DFT results

RbLi2SbBr6 (space group R-3) by mBEEF (remark: doubtful) -> harmonic mean of the directional hole effective masses 4.152 m0
CaHfGeO5 (space group C2/c) by AM05 (remark: doubtful) -> harmonic mean of the directional hole effective masses 0.892 m0
CaIn2Se4 (space group Fd-3m) by TASK -> harmonic mean of the directional hole effective masses 0.910 m0
Zn4Cd2Te5Se (space group Cm) by HISS -> harmonic mean of the directional hole effective masses 0.304 m0, Cd6Te5Se–Zn6Te5Se mixing energy (Cm endmembers as reference) 12.02 meV/atom
Li2CdSnSeSTe2 (space group Cm) by PBEsol (remark: doubtful) -> harmonic mean of the directional hole effective masses 0.555 m0
CaSnN2 (space group I-42d) by SOGGA -> harmonic mean of the directional hole effective masses 0.593 m0
ScIn3S6 (space group R3) by r2SCAN -> harmonic mean of the directional hole effective masses 0.950 m0
Zr2PtS6 (space group P-3m1) by LDA -> harmonic mean of the directional hole effective masses 1.055 m0
Rb2Sc2F4BrCl3 (space group I4mm) by r2SCAN (remark: doubtful) -> harmonic mean of the directional hole effective masses 2.065 m0
Ba2AuP (space group R-3m) by PBEsol (remark: doubtful) -> harmonic mean of the directional hole effective masses 1.849 m0
Ba3CaS4 (space group Cmmm) by vdW-DF-C09 -> harmonic mean of the directional hole effective masses 0.506 m0
ordered Li3As0.5Sb0.5 (space group P-6m2) by PBEsol -> harmonic mean of the directional hole effective masses 0.408 m0, G_H 26.92 GPa, modulus of elasticity (Hill average) 63.31 GPa, elastic constant C11 80.68 GPa, elastic constant C12 19.30 GPa
Cd2TiO4 (space group C2/m) by r2SCAN+rVV10 (remark: doubtful) -> harmonic mean of the directional hole effective masses 1.139 m0
Li3SbSe2Te2 (space group Cmm2) by HISS (remark: doubtful) -> harmonic mean of the directional hole effective masses 1.066 m0
AlPSe3 (space group C2/m) by rVV10 (remark: doubtful) -> harmonic mean of the directional hole effective masses 0.588 m0
In2SnTe4S (space group P1) by HSE06 -> harmonic mean of the directional hole effective masses 0.326 m0
MgBeZnTe3 (space group P3m1) by LDA -> harmonic mean of the directional hole effective masses 0.260 m0
MgCd2Zn3Se6 (space group Cm) by PBEsol -> harmonic mean of the directional hole effective masses 0.255 m0, G_H 20.25 GPa, modulus of elasticity (Hill average) 54.21 GPa, Poisson's ratio from the Hill-averaged bulk and shear moduli 0.339, longitudinal wave velocity of the polycrystalline aggregate 4.025 km s⁻¹
Li2BaP2 (space group I4/mmm) by r2SCAN -> harmonic mean of the directional hole effective masses 0.501 m0
Sn2Pb4SiO8 (space group I-4m2) by PBEsol -> harmonic mean of the directional hole effective masses 0.741 m0, highest zone-center phonon frequency of the computed cell 819.7 cm⁻¹
Ag2InBS4 (space group I-4) by PBEsol -> harmonic mean of the directional hole effective masses 0.708 m0, G_H 19.87 GPa, modulus of elasticity (Hill average) 54.99 GPa, elastic constant C11 100.8 GPa, elastic constant C12 68.76 GPa
CdInGaSe2Te2 (space group C2) by SOGGA11 -> harmonic mean of the directional hole effective masses 0.385 m0
CaTl2GeSe4 (space group I-42m) by PBEsol -> harmonic mean of the directional hole effective masses 0.386 m0, elastic constant C11 43.70 GPa, elastic constant C12 13.77 GPa, elastic constant C13 20.55 GPa, elastic constant C33 67.77 GPa
ScIn2N3 (space group Immm) by PBEsol -> harmonic mean of the directional hole effective masses 0.426 m0, G_H 105.2 GPa, modulus of elasticity (Hill average) 266.2 GPa, Poisson's ratio from the Hill-averaged bulk and shear moduli 0.265, longitudinal wave velocity of the polycrystalline aggregate 6.756 km s⁻¹
In2Al5Sb7 (space group R3m) by r2SCAN -> harmonic mean of the directional hole effective masses 0.173 m0
Al2GaAs3 (space group R3) by LMBJ -> harmonic mean of the directional hole effective masses 0.306 m0
Ga2AsPSe6Te2 (space group P1) by LDA -> harmonic mean of the directional hole effective masses 0.251 m0
AlGeP (space group P3m1) by PBEsol -> harmonic mean of the directional hole effective masses 0.160 m0, G_H 46.90 GPa, modulus of elasticity (Hill average) 117.6 GPa, elastic constant C11 151.7 GPa, elastic constant C12 48.87 GPa
Na2Ag2Br3I (space group C2) by PBEsol -> harmonic mean of the directional hole effective masses 1.383 m0, G_H 2.64 GPa, modulus of elasticity (Hill average) 7.55 GPa, highest zone-center phonon frequency of the computed cell 174.8 cm⁻¹, Ag4Br3I–Na4Br3I mixing energy (I-42m endmembers as reference) -2.535 meV/atom, Poisson's ratio from the Hill-averaged bulk and shear moduli 0.429
Ca2ScTaO6 (space group Fm-3m) by r2SCAN (remark: doubtful) -> harmonic mean of the directional hole effective masses 1.280 m0
ordered Sc0.6In0.2Ga0.2N (space group Imm2) by r2SCAN+SOC (remark: doubtful) -> harmonic mean of the directional hole effective masses 0.468 m0
V2RuNiSn2 (space group I-42d) by r2SCAN+rVV10 (remark: doubtful: the gap is so narrow that the bands may be inverted) -> harmonic mean of the directional hole effective masses 0.562 m0